Compound	Symmetry	System	Theory	Surface energy [J/m2]
CaPdSb	Pnma	(201)-oriented surface	r2SCAN meta-GGA	0.8